Calculated properties

* ZnSiO3 (Ibam), Se substituting for Si, 1 in 8: HSE computed widest gap near the Fermi level 4.952 eV, computed gap between filled and empty levels 4.952 eV
* Hf2TiGeO8 (P2/m), La substituting for Hf, 1 in 4: r²SCAN computed widest gap near the Fermi level 1.851 eV, computed gap between filled and empty levels 1.851 eV
* TiTaGe (P$\bar{6}$2m, no. 189): optPBE-vdW density of states within about 0.4 eV of the Fermi level 0.810 states/eV per atom
* barite (barium sulphate): HSE computed widest gap near the Fermi level 8.064 eV, computed gap between filled and empty levels 8.064 eV
* SnGe$_{2}$ (I$\bar{4}$m2, no. 119), Sb substitutional on Ge (Sb$_\text{Ge}$) (next to 4 Sn), sublattice concentration 1/20: optPBE-vdW density of states within about 0.4 eV of the Fermi level 0.155 states/eV per atom
* YAg$_{4}$Al$_{8}$ (C2/m, no. 12), neutral Al vacancy (V$_\text{Al}$) (12-fold site), periodic cell with 26 atoms: vdW-DF3-opt1 density of states within about 0.4 eV of the Fermi level 0.290 states/eV per atom
* ScCuGe (P31m, no. 157), Sn substitutional on Ge (Sn$_\text{Ge}$) (next to 3 Cu and 6 Sc), sublattice concentration 1/9: GGA-PBEsol substitution energy 0.90 eV
* Ca$_{2}$MgCu$_{3}$As$_{4}$ (C222, no. 21), Co substitutional on Cu (Co$_\text{Cu}$) (4-fold site), sublattice concentration 1/9: GGA-PBEsol substitution energy 0.82 eV
* Sc5Hf3N8 (R-3m), P substituting for N (next to 3 Hf and 3 Sc), 1 in 16: r²SCAN substitution energy 3.72 eV
* Sc6Rh5Ge (Immm), (001) surface, 20.5 Å film: BEEF-vdW (remark: doubtful: it includes the strain energy of another functional's geometry) surface energy 1.53 J/m2
* Ti$_{3}$TaGe$_{2}$Si$_{6}$ (C222, no. 21): optB88-vdW density of states within about 0.4 eV of the Fermi level 0.299 states/eV per atom
* ScGa$_{5}$Al$_{2}$N$_{8}$ (Cm, no. 8), Si substitutional on Ga (Si$_\text{Ga}$) (site 5 of 5), sublattice concentration 1/10: mBEEF (remark: doubtful: it includes the strain energy of another functional's geometry) substitution energy 0.80 eV
* CoPt$_{3}$Cu$_{2}$ (Pmm2, no. 25), neutral Co-on-Pt antisite defect (Co$_\text{Pt}$) (next to 4 Co, 1 Cu and 7 Pt), periodic cell with 36 atoms: r²SCAN+rVV10 density of states within about 0.4 eV of the Fermi level 0.770 states/eV per atom, spin polarisation near the Fermi level -29.80 %, net spin moment of the cell 17.46 μB, largest spin moment on one atom 2.198 μB
* Zr5Al2Sn (Fmmm): HSE density of states within about 0.4 eV of the Fermi level 0.851 states/eV per atom
* Ca$_{2}$AgAl$_{7}$ (P4mm, no. 99): r²SCAN lattice constant a 4.212 Å, lattice constant c 11.61 Å
* SrAgIn2 (Cmcm), neutral Ag vacancy, 32-atom cell: r²SCAN+SOC density of states within about 0.4 eV of the Fermi level 0.387 states/eV per atom
* PbSnSSe (P2/m), neutral Pb vacancy (next to 4 S and 2 Se), 32-atom cell: r²SCAN computed gap between filled and empty levels 0.000 eV
* ordered Hf$_{0.75}$Ti$_{0.25}$Te$_{2}$ (R$\bar{3}$m, no. 166): rev-vdW-DF2 computed band gap 0.00 eV
* Ge$_{2}$SbSe$_{3}$ (P2$_{1}$/m, no. 11), two-dimensional structure, N = 2 layers: HSE density of states within about 0.2 eV of the Fermi level 0.169 states/eV per atom
* ScZrP2 (R-3m), Ti substituting for Zr, 1 in 7: r²SCAN density of states within about 0.4 eV of the Fermi level 0.376 states/eV per atom
* NiCr$_{2}$S$_{4}$ (001) (C2/m, no. 12), 10.3 Å thick film: r²SCAN (remark: doubtful) surface energy 1.49 J/m2
* MgCd$_{3}$Se$_{2}$Te$_{2}$ (Cmm2, no. 35): DD-r²SCANH computed widest gap near the Fermi level 2.144 eV, computed gap between filled and empty levels 2.144 eV
* WCr3, (110) film, about 8 Å thick, with Mo for the outermost Cr: HSE12 work function 5.22 eV
* IrCuIn$_{4}$ (P4/mmm, no. 123), neutral Ir vacancy (V$_\text{Ir}$), relative to the pure elements, supercell of 24 atoms: r²SCAN formation energy 1.07 eV